Within r²SCAN, an In atom (bonded to 6 O at 2.04 to 2.40 Å) in amorphous InGaZnO4 generated with a cooling rate of 3 K/ps (pristine structure from quench run 1) (remark: such values missed their lab check, which had only other elements; a learned potential made the glass; the sign means little, as η is near 1) is found to have a ¹¹⁵In quadrupole coupling C_Q (eQV_zz/h) of 211 MHz and an asymmetry parameter of the nuclear quadrupole interaction of 0.99.